Computed values

- amorphous Si3N4, surface groups: 4.3 NH2/nm² + 4.3 NH/nm², reaction [C4H11N]* + MoCl5 → [C4H11N]·MoCl5 at a full inhibitor layer of butylamine (bound by BuNH2 → C4H11N*; 1.7 per nm²), less one molecule per cell,, 1.16 nm² supercell: optB88-vdW//r2SCAN+rVV10 (remark: not checked against measurements; its edge-sharing tetrahedra may be unusually reactive; one patch of a glass that a learned potential made; the slab has a lower form) TS energy relative to separated reactants 0.08 eV, reaction barrier from the adsorbed state 2.06 eV, final-state energy with products adsorbed, relative to reactants at infinite separation -0.46 eV, reaction energy including product desorption, relative to the separated reactants 0.90 eV
- outward diffusion of O at the Cu(110) surface, 1.8 O atoms/nm², from its most stable site 2.15 to 4.3 Å deep to that up to 2.15 Å deep: rev-vdW-DF2 overall energy barrier without zero-point correction 0.39 eV, zero-point vibrational energy (ZPVE) correction to the barrier height -0.01 eV, pre-exponential factor k_0 of the rate coefficient at 300 °C 6e+12 s⁻¹
- amorphous In-Zn oxide (In:Zn = 1:2), O atom (bonded to 1 In and 3 Zn; 3.41 Å from the defect) at interstitial H (charge +1; as a hydroxyl; nearest metals Zn at 2.4 Å, Zn at 2.6 Å, Zn at 2.6 Å, In at 2.7 Å and Zn at 2.8 Å): r²SCAN (remark: not checked against measurements; a learned potential made the glass; without the cell's charged background, about 0.2 eV higher per unit of positive charge; with the core hole its sign may differ) O 1s binding energy shift in the initial-state approximation, relative to the O mean in the pristine film 0.51 eV, defect-induced initial-state shift in the O 1s binding energy of the same atom 0.42 eV
- clean TiN(100), reaction [C4H4N]* + Ru(tmm)(CO)3 → [C4H4N]Ru(tmm)(CO)2* + CO (Ru(tmm)(CO)3 = tricarbonyl(trimethylenemethane)ruthenium) at a full inhibitor layer of pyrrole (bound by pyrrole → C4H4N* + ½ H2; 3.9 per nm²), 1.78 nm² supercell: rev-vdW-DF2//r2SCAN+rVV10 (remark: not checked against measurements; a higher saddle may lie on the way; from a constrained structure, not a true saddle) TS energy relative to separated reactants 1.76 eV
- amorphous oxide with a metal composition of In:Ga:Zn = 4:2:3, O atom (bonded to 2 In and 1 Zn; 2.94 Å from the defect) at interstitial H (charge -1; as a hydroxyl; nearest metals In at 2.4 Å, In at 2.5 Å, Ga at 2.9 Å, Ga at 2.9 Å and In at 3.1 Å): r²SCAN (remark: such values missed their lab check; a learned potential made the glass; it may ionize in a larger cell; metals trap two of the electrons, and in HSE06 such forms are almost never as stable as charge +1; includes a lasting rearrangement of the glass) C_Q(¹⁷O) 5.05 MHz, asymmetry η_Q of the quadrupole coupling tensor 0.42
- monoclinic HfO2, H(i)-C(O) associate, charge 0, spin 1/2, on the O site with 3 Hf at a mean 2.08 Å, about C1 symmetry, nucleus: O with 3 Hf at 2.05 to 2.13 Å, 2.86 Å from the atom with the most spin: HSE (remark: this charge is never the stable one) spin-up minus spin-down p occupation in the atom's PAW sphere 0.024 electrons
- N on O's site in amorphous InGaZnO4, at an O site originally bonded to Zn at 1.91 Å, In at 2.16 Å, In at 2.16 Å, In at 2.29 Å: HISS (remark: a learned potential made the glass; not checked against measurements, and a related check on crystals missed; a single hole may be bound too weakly; one site in one model) effective U parameter (correlation energy) 0.59 eV
- regular As-As bond near the Al2O3/As-terminated In0.5Ga0.5As(001) interface, 1.2 Å into the In0.5Ga0.5As from interface 2, the lower As-terminated (001) face of In0.5Ga0.5As against Al2O3, total charge 0, reaction: As-As + H2 → As-H + H-As: RPBE (remark: one path at one site in one model; not checked against measurements) reaction energy 0.21 eV